Computed values

Crystal  Symmetry  Theory  Remark  Result
CsNa2CeCl6  R3  HSE06  -  magnetization M 0.10 μB/atom
FeRuSi8  #65  PBEsol  without LO-TO splitting  highest phonon wavenumber at q = 0 (without LO–TO splitting) 469 cm⁻¹
γ′-Ni3Al  #221  SevenNet-l3i5 (machine-learned potential)  -  lowest optical-branch frequency at the BZ center (negative for an imaginary mode) 189.2 cm⁻¹
BaAg2  #191  r²SCAN  -  lowest optical-branch frequency at the BZ center (negative for an imaginary mode) 67.51 cm⁻¹